Calculated properties

r²SCAN+rVV10 run on monoclinic La2Fe2P2N (space group C2/m), (110) facet, 10.4-Å-thick slab finished: average DOS within approximately ±0.2 eV of the Fermi level = 0.664 states/eV per atom
DFT-LDA run on hexagonal Ti5Co (space group P63/mmc) finished: average DOS within approximately ±0.4 eV of the Fermi level = 1.219 states/eV per atom
PET-MAD-S 1.6 (machine-learned potential) run on monoclinic MgCd2STe2 (space group Cm) finished: mean atomic volume = 30.9 Å^3/atom
vdW-DF2 run on CaZnAl (space group C2/m), neutral Zn-on-Al antisite, 36-atom cell, from the pure elements (remark: doubtful: it includes the strain energy of another functional's geometry) finished: E_f = 0.07 eV
r²SCAN+rVV10 run on CdBr2, Zn substituting for Cd in a sheet, 1 in 12 finished: computed largest gap near EF = 3.990 eV, computed E_gap (HOMO-LUMO) = 3.990 eV
r²SCAN run on monoclinic Sc4SbTe2S2 (space group C2/m) finished: average DOS within approximately ±0.4 eV of the Fermi level = 0.332 states/eV per atom, mixing enthalpy with respect to C2/m Sc4SbTe4 and C2/m Sc4SbS4 = 9.094 meV per atom
r²SCAN+SOC run on SrCa2Ga2 (space group I4/mmm), (100) surface, 14.5 Å film finished: WF = 2.72 eV
GGA-PBEsol run on IrCo2Al (space group P4/mmm), (110) surface, 9.2 Å film finished: magnetic moment = 0.23 Bohr magnetons per atom
r²SCAN run on Pd2CuIn (space group I4/mmm) finished: formation energy per atom = -0.45 eV atom⁻¹
r²SCAN+D3(BJ)-ATM run on WMo2VS8 (space group P3m1), Sb substituting for S (site 4 of 8), 1 in 24 finished: average DOS within approximately ±0.4 eV of the Fermi level = 0.168 states/eV per atom, electron spin polarization in an energy window around EF = -7.66 %, net spin magnetic moment per cell = 3.586 Bohr magnetons, maximum atom-resolved spin moment = 1.008 Bohr magnetons
HSE run on tetragonal ordered Cd0.5Hg0.5Se (space group I-42d), neutral mercury-site vacancy (V_Hg), supercell size: 32 atoms finished: computed largest gap near EF = 0.847 eV, computed E_gap (HOMO-LUMO) = 0.000 eV
HSE run on MnCu3Al6 (space group P3m1), (11-20) surface, 6.1 Å film (remark: doubtful: it includes the strain energy of another functional's geometry) finished: surface energy γ = 1.08 J/m²
HSE run on Hf3TiIn (space group Cmcm), (001) surface, 4.4 Å film (remark: doubtful: it includes the strain energy of another functional's geometry) finished: surface energy γ = 1.60 J/m²
SCAN run on monoclinic ordered AlP0.4As0.4Sb0.2 (space group Cm) (remark: doubtful) finished: CBM effective mass = 0.32 m0
revPBE0 run on tetragonal Ag4TiTe4 (space group I-42m) finished: computed E_gap = 2.32 eV
vdW-DF3-opt2 run on tetragonal BeCdSn2As4 (space group I-42m) finished: computed E_gap = 0.00 eV